First-principles data

RhTaO4 [Cmmm] by HSE06 hybrid DFT -> calculated min. direct gap 1.21 eV, calculated band gap including spin-orbit coupling 1.27 eV
Ba2SrTa2O5N2 [I4/mmm] by HSE06 hybrid DFT -> calculated min. direct gap 2.78 eV, calculated band gap including spin-orbit coupling 2.19 eV